Calculated properties

Within r²SCAN, Ti$_{3}$B$_{4}$O in #166 is found to have a magnetic moment per atom of 0.0 μ_B/atom. BeP2O4F4 in P41212 was studied in r2SCAN+rVV10, where its magnetic moment per atom equals 0.0 μ_B/atom. Within r²SCAN, LaAlTeO$_{6}$ in #149 is found to have a magnetic moment per atom of 0.0 μ_B/atom. Sc2LiCsS4 in R-3m was studied in r2SCAN+rVV10, where its magnetic moment per atom equals 0.0 μ_B/atom.